YNi2Ge3 in No. 139 | DFT-r2SCAN | B0: 122 GPa
U2NiGe2 in C2/m, (20-1) surface | DFT-r2SCAN | work function Φ: 2.68 eV
SrI4 in No. 2 | DFT-r2SCAN | B0: 11 GPa
Sr2TaVO6 in I4/m | r2SCAN+U | heat of formation: -3.25 eV per atom
Ba3Ca2Si2N6 in C2/c | DFT-HSE06 | calculated direct band gap: 2.81 eV | calculated density: 4.72 g cm⁻³ | decomposition energy ΔEd (compound minus competing phases): -30 meV/atom
minrecordite (CaZn(CO3)2) | rev-vdW-DF2 | mean atomic volume: 10.8 A^3/atom
NiGe in P213 | DFT-r2SCAN | heat of formation: -0.08 eV per atom
NaBiTe2 in R-3m | DFT-r2SCAN | calculated density: 6.13 g cm⁻³ | decomposition energy ΔEd (compound minus competing phases): -57 meV/atom | cohesive energy (E_coh): 2.62 eV per atom
CuHg2InSe4 in Cm, temperature: 300 | Boltzmann equation in PET-MAD, on a structure that the potential relaxed and DFT didn't | mean lattice thermal conductivity κL at 300 K (BTE, machine learning potential): 0.64 W m⁻¹ K⁻¹ | MLIP-BTE lattice thermal conductivity κL in the best-conducting direction at 300 K: 0.79 W m⁻¹ K⁻¹ | LTC in the most thermally resistive direction at 300 K from the phonon Boltzmann equation with MLIP force constants: 0.51 W m⁻¹ K⁻¹ | max/min LTC anisotropy at 300 K (MLIP-BTE): 1.55 | Tr(κL)/3 of the isotope-pure crystal at 300 K from the phonon Boltzmann equation with an ML interatomic potential: 0.64 W m⁻¹ K⁻¹ | average phonon linewidth as a percentage of frequency at 300 K from a BTE calculation with a machine learning potential (MLP): 6.77 %
Sc2SiSe in No. 141 | r2SCAN+rVV10 | shear modulus G: 55 GPa | E: 135 GPa
Cu4ZrTe4 in I-42m | DFT-r2SCAN | net spin moment: 0.00 μB/atom
RbAu4In6 in No. 187 | DFT-r2SCAN | B0: 64 GPa
YCu2(121) in No. 74 | DFT-r2SCAN | work function Φ: 3.44 eV
Ho2CdS4 spinel | TASK (remark: 4f levels left out) | calculated direct–fundamental bandgap difference (TASK): 0.00 eV
AgZnGaS3 in No. 8 | DD-r2SCANH with spin-orbit coupling | calculated electronic band gap: 2.38 eV
Pm2S3 in No. 167 | Boltzmann equation in the hybrid HSE06 | κC/(κP + κC) at 300 K (phonon BTE, HSE06): 3.91 % | ratio of largest to smallest principal lattice thermal conductivity at 300 K from the phonon Boltzmann equation at the HSE06 level: 1.09 | lowest principal lattice thermal conductivity κ_lat at T = 300 K with the HSE06 hybrid functional: 3.97 W m⁻¹ K⁻¹ | average fractional linewidth Γ/ω at T = 300 K from the HSE06 phonon BTE: 2.21 % | HSE06-BTE ⟨κl⟩ at 300 K: 4.09 W m⁻¹ K⁻¹
LiNiSnO4 in No. 74 | r2SCAN+U | MFP above which phonons contribute half of κL at 300 K from the Boltzmann transport equation with r²SCAN+U: 48.0 nm | relative weight of four-phonon processes in the scattering of heat-conducting phonons at 300 K (r2SCAN+U Boltzmann transport): 10.8 %
Bi3FeO7 in No. 4 | Boltzmann equation in r2SCAN+U (remark: without scattering by spins) | ratio of the largest to the smallest principal lattice thermal conductivity at 300 K in r2SCAN with a Hubbard U correction: 1.37 | lattice thermal conductivity along the least conductive direction at 300 K (r2SCAN+U): 1.58 W m⁻¹ K⁻¹ | average lattice thermal conductivity at 300 K from the Boltzmann transport equation with r2SCAN+U: 1.90 W m⁻¹ K⁻¹
PrPt8P2 in No. 12 | r2SCAN, harmonic | highest frequency in the r²SCAN phonon dispersion: 441 cm⁻¹ | lowest cell-doubling phonon frequency (r2SCAN, negative if imaginary): 38 cm⁻¹ | upper-to-lower edge frequency ratio of the lowest phonon band gap (r2SCAN, 1 if no gap): 1.6 | RMS displacement of Pt along one axis at 0 K (r2SCAN): 0.03111 Å | ⟨F⟩_Pt (r²SCAN): 159 N/m | RMS displacement of Pt along one axis at 298 K (r2SCAN): 0.076 Å
Sc4Ga3Sn in No. 44 | DFT-r2SCAN | mean atomic volume: 20.9 A^3/atom
SrMg2Bi2 in No. 164 | r2SCAN+rVV10 | B0: 38 GPa
Mg2MnGa3 in Cmcm, (110) surface | DFT-r2SCAN | work function Φ: 3.92 eV
In6Se3S2 in P21/m | r2SCAN+rVV10 | mean atomic volume: 28.6 A^3/atom
Ta2Be3Zn in No. 166 | r2SCAN+rVV10 | calculated density: 10.34 g cm⁻³ | decomposition energy ΔEd (compound minus competing phases): 37 meV/atom | cohesive energy (E_coh): 5.19 eV per atom | density of states at the Fermi level: 0.35 per eV per atom
BaCu3As2 in No. 12 | DFT-r2SCAN | bulk resistivity at room temperature: 48.1 μΩ-cm
Bi8Se7 in No. 164 | r2SCAN+rVV10 | B0: 37 GPa
Mg2Ga5 in I4/mmm | phonons alone in PBEsol, at 300 K | electron mean free path at 300 K: 11.5 nm
Y4Te7 in No. 111 | DFT-r2SCAN | heat of formation: -1.48 eV per atom
BaRh2Zn3 in No. 191, spin-orbit: if heavy | DFT-r2SCAN | logarithmic average phonon frequency ω_log: 8.1 meV | λep⟨(ħω)²⟩ in r²SCAN, including any correction for spin–orbit coupling: 27 meV²
YBiSn2O7 in No. 74 | the Bethe-Salpeter equation (on r2SCAN's bands) | BSE binding energy of the lowest singlet exciton: 0.298 eV | energy spacing from the lowest singlet exciton (S1) to the first nondark one: 0.000 meV
Ti3B3N in No. 63 | r2SCAN+rVV10 | heat of formation: -1.34 eV per atom
BaTaO3 in No. 221 | DFT-r2SCAN | heat of formation: -3.14 eV per atom